DFT results

LAK on r²SCAN geometries run on low-density a-InGaZnO4 model with ρ = 4.75 g·cm⁻³, H atom (of a hydroxyl; nearest O at 0.977 and 1.75 Å; its O has Zn at 1.91 Å (which has 4 O), In at 2.26 Å (4 O)) at interstitial H (charge -1; as a hydroxyl; nearest metals Zn at 2.3 Å, Ga at 2.3 Å, In at 2.6 Å, In at 2.8 Å and In at 2.8 Å) (remark: such values missed their lab check, which had only other elements; a learned potential made the glass; it may ionize in a larger cell; metals trap two of the electrons, and in HSE06 such forms are almost never as stable as charge +1; includes a lasting rearrangement of the glass) finished: quadrupole coupling C_Q of ²H = 0.246 MHz, field-gradient asymmetry η = 0.03